DFT results

The initial uptake of bis(ethylcyclopentadienyl)ruthenium after the inhibitor (dimethylamino)trimethylsilane (100 Pa; a full layer wherever it stays) on bare Ru(0001) versus amorphous SiO2 with 4.1 OH per nm² (precursor at 10 Pa) was studied in transition-state theory on r²SCAN+rVV10 (no better than guessing on published processes) (remark: this method missed its lab check on sticking probabilities; first steps on ideal surfaces, not a film's selectivity; one patch of a glass that a learned potential made; the slab has a lower form; this approach missed its lab check on selectivity; uptake on Ru(0001) is rough; uptake on SiO2 may be too high), where its orders of magnitude by which uptake on Ru(0001) is faster than on SiO$_{2}$ at 150 °C equals 44.6 and its orders of magnitude by which uptake on Ru(0001) is faster than on SiO$_{2}$ at 250 °C equals 36.3.